Q: What does r²SCAN+rVV10 give for Na6CdI8 (Fm-3m, #225)?
A: The ΔE(VB1–VB2) is 0.00 eV.

Task: estimate the r2SCAN result for PdPt5Zn6 (P2/m).
Answer: imaginary part of the interband dielectric function at 0.5 eV 22, imaginary part of the interband dielectric function at 0.75 eV 15, imaginary part of the interband dielectric function at 1 eV 15, imaginary part of the interband dielectric function at 1.25 eV 13, imaginary part of the interband dielectric function at 1.5 eV 14 and imaginary part of the interband dielectric function at 2 eV 14

Q: What does r2SCAN give for AuPa(PO4)2 (C2/m)?
A: The per-atom electron population of the occupied P(3p) states is 1.0, the barycentre of the filled part of the P 3p band referenced to the valence band edge Ev is -6.26 eV, the per-atom electron population of the occupied O(2p) states is 4.8 and the barycentre of the filled part of the O 2p band referenced to the valence band edge Ev is -4.07 eV.

Task: estimate the r²SCAN+rVV10 result for Cs2RaBr4 (I-42d, #122).
Answer: density-of-states mass of conduction electrons 0.32 m_0, CB effective density of states at 300 K 4.6e+18 cm⁻³, energy of the next conduction band above the lowest one 0.70 eV, effective mass of holes 3.9 m_0, mh* (DOS) 7.8 m_0 and VB effective density of states at 300 K 5.4e+20 cm⁻³

Task: estimate the r2SCAN result for CsSr(CO3)2 (C2/c, #15).
Answer: unscreened plasma frequency 0.58 eV, Fermi-surface rms average of vF 0.70 ×10⁵ m/s, ρ0 × λ 110 ×10⁻¹⁶ Ω m², minimum plasma energy ħω_p 0.36 eV, ħω_p (max) 0.71 eV and resistivity–mean free path product along the best axis 75.8 ×10⁻¹⁶ Ω m²

Task: estimate the r²SCAN+rVV10 shifted to the HSE06 gap result for C11H10Cl2N2O9 (P21212, #18).
Answer: static index of refraction (electronic only) 1.71, ε_inf 2.94, refractive index at 589 nm 1.75, long-wavelength Δn 0.051, optical anisotropy Δn (589 nm) 0.057 and Abbe value 30

Task: estimate the r2SCAN result for TaNbGa2 (Pmc21).
Answer: imaginary part of the interband dielectric function at 0.5 eV 62, imaginary part of the interband dielectric function at 0.75 eV 45, imaginary part of the interband dielectric function at 1 eV 33, imaginary part of the interband dielectric function at 1.25 eV 28, imaginary part of the interband dielectric function at 1.5 eV 25 and imaginary part of the interband dielectric function at 2 eV 20

Q: What does r²SCAN+rVV10 give for Ba2Ni2Ir (R-3m)?
A: The free-carrier plasma energy without interband screening is 3.04 eV, the lowest principal unscreened plasma frequency is 1.49 eV, the lowest bulk plasmon energy is 6.81 eV, the solar absorptivity of the opaque material is 50 %, the luminous transmittance of a 10 nm thick film is 37 % and the spectral width of the hyperbolic regime is 0.07 eV.